Computed values

NbWMo2S8 (Pmm2), -3% uniaxial strain along [100] | PBE+D3(BJ) | elastic strain energy: 11.64 meV atom⁻¹ | uniaxial stress (tension positive): -7.086 GPa